Q: What does r2SCAN give for Al7Ag (#69)?
A: The interband ε2 (3 eV) is 9.9 and the interband ε2 (5 eV) is 2.0.

Q: What does r2SCAN give for GaZn3Pt4Sr2 (#115)?
A: The interband ε2 (0.5 eV) is 59, the interband ε2 (0.75 eV) is 43, the interband ε2 (1 eV) is 36, the interband ε2 (1.25 eV) is 32, the interband ε2 (1.5 eV) is 26 and the interband ε2 (2 eV) is 18.

Q: What does r2SCAN give for Fe3VSc2 (#194)?
A: The interband ε2 (3 eV) is 19 and the interband ε2 (5 eV) is 8.3.

Q: What does r2SCAN give for ZrHfSi (#189)?
A: The interband ε2 (0.5 eV) is 43, the interband ε2 (0.75 eV) is 26, the interband ε2 (1 eV) is 18, the interband ε2 (1.25 eV) is 21, the interband ε2 (1.5 eV) is 29 and the interband ε2 (2 eV) is 30.

Task: estimate the r2SCAN result for BaY2Zn6 (P6/mmm).
Answer: interband ε2 (0.5 eV) 82, interband ε2 (0.75 eV) 52, interband ε2 (1 eV) 39, interband ε2 (1.25 eV) 24, interband ε2 (1.5 eV) 16 and interband ε2 (2 eV) 9.4

Task: estimate the r2SCAN result for FeZn2Ga (I4/mmm).
Answer: interband ε2 (0.5 eV) 28, interband ε2 (0.75 eV) 29, interband ε2 (1 eV) 40, interband ε2 (1.25 eV) 42, interband ε2 (1.5 eV) 31 and interband ε2 (2 eV) 30

Q: What does r2SCAN give for Ir5MnTi4 (#123)?
A: The interband ε2 (3 eV) is 26 and the interband ε2 (5 eV) is 14.

Task: estimate the r2SCAN result for Sn3Pt2 (#194).
Answer: interband ε2 (0.5 eV) 43, interband ε2 (0.75 eV) 40, interband ε2 (1 eV) 28, interband ε2 (1.25 eV) 25, interband ε2 (1.5 eV) 25 and interband ε2 (2 eV) 22

Task: estimate the r2SCAN result for Ti6CP2 (C2/m).
Answer: interband ε2 (3 eV) 14 and interband ε2 (5 eV) 9.1

Task: estimate the r2SCAN result for SnGa2Ba (#62).
Answer: interband ε2 (3 eV) 17 and interband ε2 (5 eV) 5.7

Q: What does r2SCAN give for ZnIr2Y3 (#123)?
A: The interband ε2 (0.5 eV) is 55, the interband ε2 (0.75 eV) is 30, the interband ε2 (1 eV) is 22, the interband ε2 (1.25 eV) is 32, the interband ε2 (1.5 eV) is 24 and the interband ε2 (2 eV) is 11.

Q: What does r2SCAN give for Ga3AuMg2 (#25)?
A: The interband ε2 (3 eV) is 14 and the interband ε2 (5 eV) is 3.6.

Q: What does r2SCAN give for SnIn2Sc (#123)?
A: The interband ε2 (3 eV) is 15 and the interband ε2 (5 eV) is 6.8.

Q: What does r2SCAN give for MgPdPt (P63/mmc)?
A: The interband ε2 (3 eV) is 11 and the interband ε2 (5 eV) is 5.7.

Q: What does r2SCAN give for ordered Hf0.5Zr2.5In2 (#123)?
A: The interband ε2 (0.5 eV) is 47, the interband ε2 (0.75 eV) is 31, the interband ε2 (1 eV) is 23, the interband ε2 (1.25 eV) is 22, the interband ε2 (1.5 eV) is 23 and the interband ε2 (2 eV) is 17.

Task: estimate the r2SCAN result for Zn2Au8Pd (#12).
Answer: interband ε2 (0.5 eV) 73, interband ε2 (0.75 eV) 36, interband ε2 (1 eV) 19, interband ε2 (1.25 eV) 9.6, interband ε2 (1.5 eV) 7.3 and interband ε2 (2 eV) 8.4

Task: estimate the r²SCAN+rVV10 result for Y2C electride (R-3m).
Answer: interband ε2 (3 eV) 6.5 and interband ε2 (5 eV) 4.6

Q: What does r2SCAN give for NbHf3Sc2N6 (#12)?
A: The interband ε2 (0.5 eV) is 52, the interband ε2 (0.75 eV) is 26, the interband ε2 (1 eV) is 115, the interband ε2 (1.25 eV) is 39, the interband ε2 (1.5 eV) is 17 and the interband ε2 (2 eV) is 5.5.

Task: estimate the r2SCAN result for Pt3Gd (#221).
Answer: interband ε2 (0.5 eV) 20, interband ε2 (0.75 eV) 16, interband ε2 (1 eV) 11, interband ε2 (1.25 eV) 8.0, interband ε2 (1.5 eV) 16 and interband ε2 (2 eV) 17

Q: What does r2SCAN give for LaPt2GaSi (P4/nmm)?
A: The interband ε2 (3 eV) is 8.9 and the interband ε2 (5 eV) is 8.5.

Q: What does r2SCAN give for AlZn3Au2 (#63)?
A: The interband ε2 (0.5 eV) is 59, the interband ε2 (0.75 eV) is 50, the interband ε2 (1 eV) is 34, the interband ε2 (1.25 eV) is 22, the interband ε2 (1.5 eV) is 18 and the interband ε2 (2 eV) is 16.

Q: What does r²SCAN+U give for Co4MgCu3O12 (#204)?
A: The interband ε2 (0.5 eV) is 1.9, the interband ε2 (0.75 eV) is 0.87, the interband ε2 (1 eV) is 0.77, the interband ε2 (1.25 eV) is 2.8, the interband ε2 (1.5 eV) is 4.0 and the interband ε2 (2 eV) is 5.0.

Q: What does r2SCAN give for Al5ZnNi4 (#123)?
A: The interband ε2 (0.5 eV) is 73, the interband ε2 (0.75 eV) is 24, the interband ε2 (1 eV) is 17, the interband ε2 (1.25 eV) is 31, the interband ε2 (1.5 eV) is 31 and the interband ε2 (2 eV) is 15.

Task: estimate the r2SCAN result for ZnPd8Sr3 (#160).
Answer: interband ε2 (3 eV) 10 and interband ε2 (5 eV) 5.7

Q: What does r2SCAN give for Rh2BaGeP (#107)?
A: The interband ε2 (3 eV) is 9.4 and the interband ε2 (5 eV) is 6.6.

Task: estimate the r²SCAN+rVV10 result for BiIn2Mg2 (#127).
Answer: interband ε2 (0.5 eV) 190, interband ε2 (0.75 eV) 112, interband ε2 (1 eV) 72, interband ε2 (1.25 eV) 43, interband ε2 (1.5 eV) 31 and interband ε2 (2 eV) 14

Q: What does r2SCAN give for L21 ZnNi2Ge?
A: The interband ε2 (0.5 eV) is 6.1, the interband ε2 (0.75 eV) is 2.6, the interband ε2 (1 eV) is 2.7, the interband ε2 (1.25 eV) is 4.5, the interband ε2 (1.5 eV) is 5.9 and the interband ε2 (2 eV) is 8.8.

Q: What does r2SCAN give for Ga5MoSc2 (#107)?
A: The interband ε2 (3 eV) is 21 and the interband ε2 (5 eV) is 12.

Q: What does r2SCAN give for SrFe2Ga9 (P6/mmm)?
A: The interband ε2 (0.5 eV) is 23, the interband ε2 (0.75 eV) is 25, the interband ε2 (1 eV) is 26, the interband ε2 (1.25 eV) is 31, the interband ε2 (1.5 eV) is 34 and the interband ε2 (2 eV) is 39.

Task: estimate the r2SCAN result for Ca2PdGa3 (P63/mmc).
Answer: interband ε2 (3 eV) 12 and interband ε2 (5 eV) 6.9

Q: What does r2SCAN give for Zr3O (P6322)?
A: The interband ε2 (0.5 eV) is 55, the interband ε2 (0.75 eV) is 31, the interband ε2 (1 eV) is 34, the interband ε2 (1.25 eV) is 28, the interband ε2 (1.5 eV) is 24 and the interband ε2 (2 eV) is 20.

Task: estimate the r2SCAN result for Sn6MgSr2 (#164).
Answer: interband ε2 (3 eV) 14 and interband ε2 (5 eV) 4.5